Computed values

With a collision-limit estimate on r2SCAN-D4//PBE0-D3(BJ) with Lindemann falloff, we obtain for the gas-phase reaction CH3CH(CH3)CHC(CH3)CH3 → CH3C(CH3)CHC(CH3)CH3 + H (remark: not checked against measurements) an upper bound on the rate constant as log10(k/s⁻¹), 300 °C, 100 Pa N2 of -12.3.

With PBEsol, we obtain for a (701)-oriented surface of Mo in Im-3m (unreconstructed (100) vicinal) (remark: not checked against measurements) a surface energy γ of 3.58 J/m². In the lab, Mo (Im-3m) shows a mean surface energy of 1.96 J/m² (at melting point).

With rev-vdW-DF2 with HSE06 band edges, we obtain for As on In's site in ZnInGaO4 in R3m (with the pure elements as reservoirs) (remark: not checked against measurements) a defect formation enthalpy with the Fermi energy at midgap of 0.59 eV and a most stable charge state with the Fermi level at midgap of 2 e.

Calculations on an O atom (of a hydroxyl; neighbours Ga at 1.89 Å (which has 3 O), In at 2.13 Å (6 O); H at 1.008 Å; 1.01 Å from the defect) at an O vacancy holding two H (charge +2; as one H on metal and a hydroxyl; the missing O was bonded to 2 In, 1 Ga and 1 Zn; nearest metals Ga at 1.9 Å, Zn at 2.4 Å, In at 2.7 Å, In at 3.0 Å and In at 3.7 Å) in In-Ga-Zn oxide (amorphous, 3:2:1 metal atomic ratio) with HSE06 ΔSCF on r2SCAN geometries (remark: a learned potential made the glass; without the cell's charged background, about 0.2 eV higher per unit of positive charge) yield an O 1s core-level binding energy shift relative to the O average in the defect-free film of 1.58 eV.